DFT results

According to DFT (r2SCAN), Cd substituting for Al in AlNbO4 in I41md (1 in 6) has a net spin magnetisation per cell of 1 μ_B and a maximum site-projected spin moment of 0.710 μ_B.
According to DFT (PBEsol), aluminum replacing nickel (Al_Ni) in La2NiPtO6 in C2/m, No. 12 (on 1 of 4 sublattice sites) (remark: not the ground state) has a net spin magnetisation per cell of 5 μ_B and a maximum site-projected spin moment of 1.306 μ_B.
According to DFT (PBEsol), gallium replacing silicon (Ga_Si) (site 2 of 2) in Sn3Si3N8 in C2, No. 5 (on 1 of 6 sublattice sites) has a net spin magnetisation per cell of 0.999 μ_B and a maximum site-projected spin moment of 0.117 μ_B.
According to r²SCAN+rVV10, Ni substituting for B in Cu2AlBSe4 in I-4 (1 in 4) has a net spin magnetisation per cell of 3 μ_B and a maximum site-projected spin moment of 1.306 μ_B.
According to N12, titanium replacing tungsten (Ti_W) in hexagonal tungstia in P6/mmm, No. 191 (11.1% Ti-doped) has a net spin magnetisation per cell of 0.000 μ_B and a maximum site-projected spin moment of 0.000 μ_B.
According to DFT (r2SCAN), a neutral selenium vacancy defect (Vac_Se) in Rb2CoSe2 in Ibam, No. 72 (30-atom supercell) (remark: not the ground state) has a net spin magnetisation per cell of 16 μ_B and a maximum site-projected spin moment of 2.424 μ_B.
According to BEEF-vdW, selenium replacing chlorine (Se_Cl) (1-fold site) in K4Ru2OCl10 (tetrapotassium decachloro-μ-oxodiruthenate) in I4/mmm, No. 139 (on 1 of 20 sublattice sites) has a net spin magnetisation per cell of 1 μ_B and a maximum site-projected spin moment of 0.788 μ_B.
According to rVV10, a neutral manganese vacancy defect (Vac_Mn) in MnCl2Br2 in P-1, No. 2 (30-atom supercell) has a net spin magnetisation per cell of 15 μ_B and a maximum site-projected spin moment of 2.716 μ_B.
At the r²SCAN+rVV10 level, K substituting for Ti in ilmenite NiTiO3 in R-3 (1 in 8) (remark: not the ground state) shows a net spin magnetisation per cell of 13 μ_B and a maximum site-projected spin moment of 1.649 μ_B.
At the PBEsol+D3(BJ) level, a neutral In vacancy (next to 1 N) in In3NP2 in P3m1 (under +0.8% of biaxial strain in the (0001) plane ({111} on the underlying cubic axes), 24-atom cell) shows a net spin magnetisation per cell of 1.075 μ_B and a maximum site-projected spin moment of 0.304 μ_B.
At the mTASK level, a neutral I vacancy (4-fold site) in O2I in P21/c (24-atom cell) shows a net spin magnetisation per cell of 1.001 μ_B and a maximum site-projected spin moment of 0.343 μ_B.
According to SCAN+rVV10, zinc replacing vanadium (Zn_V) in palmierite-type strontium orthovanadate (on 1 of 4 sublattice sites) has a net spin magnetisation per cell of 3 μ_B and a maximum site-projected spin moment of 0.607 μ_B.
According to r²SCAN+rVV10, a neutral calcium-on-cobalt antisite defect (Ca_Co) in CaCoC2O6 in R-3, No. 148 (40-atom supercell) has a net spin magnetisation per cell of 9 μ_B and a maximum site-projected spin moment of 2.656 μ_B.
At the DFT (r2SCAN) level, bismuth replacing zirconium (Bi_Zr) in cubic zirconium pyrovanadate in Pa-3, No. 205 (on 1 of 4 sublattice sites) shows a net spin magnetisation per cell of 1 μ_B and a maximum site-projected spin moment of 0.169 μ_B.
According to r²SCAN+D3(BJ), a neutral sulfur vacancy defect (Vac_S) (site 5 of 6) in Cd5Zn3S6Te2 in R3m, No. 160 (48-atom supercell) has a net spin magnetisation per cell of 0.000 μ_B and a maximum site-projected spin moment of 0.000 μ_B.
According to DFT (r2SCAN), P substituting for S in Cd2OS in I-42d (25% P) has a net spin magnetisation per cell of 1 μ_B and a maximum site-projected spin moment of 0.286 μ_B.
According to mBJ, phosphorus replacing selenium (P_Se) (site 1 of 2) in FrCrSe2 in R3m, No. 160 (on 1 of 14 sublattice sites) has a net spin magnetisation per cell of 20 μ_B and a maximum site-projected spin moment of 2.901 μ_B.
According to TASK, Ge substituting for B in Mg3BN3 in P4/mmm (1 in 8) (remark: doubtful) has a net spin magnetisation per cell of 1 μ_B.
According to hybrid DFT (HSE06), fluorine replacing oxygen (F_O) (site 1 of 2) in CdBi2PbO6 in R3, No. 146 (on 1 of 24 sublattice sites) has a net spin magnetisation per cell of 1 μ_B and a maximum site-projected spin moment of 0.174 μ_B.
At the DFT (PBEsol) level, nickel replacing nitrogen (Ni_N) in CN in Pnnm, No. 58 (on 1 of 24 sublattice sites) shows a net spin magnetisation per cell of 1 μ_B and a maximum site-projected spin moment of 0.239 μ_B.
At the DFT (LDA) level, a neutral Ba vacancy (23-fold site) in Ba3MnGe2O8 in P-3m1 (28-atom cell) shows a net spin magnetisation per cell of 8 μ_B and a maximum site-projected spin moment of 3.778 μ_B.
At the DFT (r2SCAN) level, sulfur replacing bromine (S_Br) in Ba2HgO2Br2 in C2/m, No. 12 (on 1 of 8 sublattice sites) shows a net spin magnetisation per cell of 1 μ_B and a maximum site-projected spin moment of 0.724 μ_B.
According to DFT (r2SCAN), tungsten replacing gallium (W_Ga) in β-gallium mononitride (on 1 of 16 sublattice sites) (remark: doubtful: the moment doesn't fit the electron count, so bands are partly filled on this k-mesh) has a net spin magnetisation per cell of 2.312 μ_B and a maximum site-projected spin moment of 1.056 μ_B.
According to DFT (LDA), Co25Pb2 in R-3m, No. 166 (long dopant–dopant distance) (remark: doubtful) has a net spin magnetisation per cell of 37.25 μ_B.